Computed values

compound & case & method & remark & result \\
\hline
As dangling bond (backed by two Ga and one As) with added F near the interface of Al2O3 on As-terminated GaAs(001) & in GaAs, 1.2 Å from the lower As-terminated GaAs(001)/Al$_{2}$O$_{3}$ interface (no. 2) & HISS & one site in one model; a metastable level in HSE06; a lower structure may be missing; the passivant doesn't stay bonded at the defect; the defect moves or rebonds away from this site; the same calculation in HSE06 missed its lab check & trap energy E$_{T}$ − E$_{V}$ for the 0/-1 transition, with respect to the GaAs valence band 0.78 eV \\
near-interface As vacancy in HfO$_{2}$/GaAs(110) & at 5.0 Å into GaAs off interface 1, the GaAs (110) upper face bordering HfO$_{2}$, with bonds to 4 Ga & DFT-HSE06 & one site in one model; one charge is only metastable; this method missed its lab check & trap energy E$_{T}$ − E$_{V}$ for the +3/+1 transition, with respect to the GaAs valence band -0.10 eV; E$_{C}$ − E$_{t}$ (+3/+1, GaAs) 1.35 eV; (+3/+1) charge transition level above the VBM of amorphous HfO$_{2}$ 3.33 eV; (+3/+1) charge transition level below the CBM of amorphous HfO$_{2}$ 2.23 eV; trap energy E$_{T}$ − E$_{V}$ for the +2/+1 transition, with respect to the GaAs valence band -0.31 eV; E$_{C}$ − E$_{t}$ (+2/+1, GaAs) 1.56 eV \\